[GGA-PBE] InGaBi2 (P3m1): lattice parameter a = 4.685 Å, cell length c = 7.724 Å, crystal density = 6.813 g cm⁻³, average nearest-neighbor distance = 2.840 Å, separation of the closest pair of atoms = 2.802 Å
[GGA-PBEsol] AgCuAl2 (P-6m2) (remark: doubtful: the k-mesh, or the interpolation on it, may be too coarse): lattice parameter a = 2.850 Å, cell length c = 8.389 Å
[GGA-PBEsol] In4GaPAs4 (R3m): lattice parameter a = 4.217 Å, cell length c = 51.70 Å, crystal density = 5.377 g cm⁻³, average nearest-neighbor distance = 2.548 Å, separation of the closest pair of atoms = 2.362 Å
[r²SCAN] K2AgAs (Cmcm), point defect Sn_As, dopant: Sn, 25%: lattice parameter a = 10.07 Å, unit-cell edge length b = 8.041 Å, cell length c = 6.172 Å, average bond length at the dopant site (2 nearest neighbors) = 2.698 Å, relative change in volume per atom = 5.004 %
[LDA] cubic barium zirconate, point defect In_Ba, site fraction 1/7: lattice parameter a = 4.158 Å, relative change in volume per atom = -0.194 %
[GGA-PBE] MgCl2 (P42/mnm), under -1% of biaxial strain in the (001) plane: lattice parameter a = 5.954 Å, cell length c = 3.761 Å
[r²SCAN] HgTe (P3221), Se substituting for Te, 1 in 12: lattice parameter a = 4.678 Å, cell length c = 10.37 Å, average bond length at the dopant site (2 nearest neighbors) = 2.536 Å, relative change in volume per atom = -0.991 %
[GGA-PBE] Hf2ZrTiSi4 (Pm), Bi substituting for Si (site 1 of 4), 1 in 16: lattice parameter a = 5.265 Å, unit-cell edge length b = 3.802 Å, cell length c = 6.904 Å, average bond length at the dopant site (9 nearest neighbors) = 2.845 Å, relative change in volume per atom = 2.877 %
[GGA-PBEsol] PdSeS (P212121): lattice parameter a = 5.594 Å, unit-cell edge length b = 5.702 Å, cell length c = 7.550 Å
[GGA-PBE] LiPd2Sb (Fm-3m): lattice parameter a = 6.369 Å
[r²SCAN] Ge3Sb2Se3Te3 (Cm): lattice parameter a = 13.12 Å, unit-cell edge length b = 5.940 Å, cell length c = 8.843 Å
[PBE+D3(BJ)] HfPt2SeTe5 (P3m1), point defect P_Te (site 4 of 5), site fraction 1/20: lattice parameter a = 3.952 Å, cell length c = 16.65 Å, average bond length at the dopant site (3 nearest neighbors) = 2.449 Å, relative change in volume per atom = -1.354 %